Simulation summary

DFT-PBEsol run on AgCu2PTe4 [P1, #1] finished: DOS within ~0.4 eV of EF = 0.440 states/eV per atom, ΔE vs. I-42m order = 45.37 meV atom⁻¹
HISS run on Ti2CoSb [P21/m, #11] finished: cell volume per atom = 17 Å³/atom
DFT-HSE06 run on Hf4C3O [R-3m, #166] finished: cell volume per atom = 12 Å³/atom
DFT-PBEsol run on AcInOSe2 [P4/nmm] finished: calculated minimum direct energy gap = 0.814 eV